First-principles data

Within MGGAC, MgZn2STeSe [C2] is found to have a direction-averaged hole mass mh (harmonic mean) of 0.511 m_e.